[r²SCAN] ZnAl2(SeO3)4 (space group Pc): mean atomic volume = 13 Å³/atom